DFT results

- monoclinic potassium palladium sulfide (K2PdS3) (space group C2/m): SevenNet-l3i5 (machine-learned potential) volume 24.0 Å³/atom
- CoNi3Si8 (space group Pm-3m), -1.5% uniaxial strain along [110]: GGA-PBEsol volume 12.7 Å³/atom
- Cu2VS4 (space group P-42m), +0.8% biaxial strain in the (001) plane: HSE06+D3(BJ) volume 19.5 Å³/atom
- double perovskite Sr2AlTaO6 (space group Fm-3m): LDA volume 11.3 Å³/atom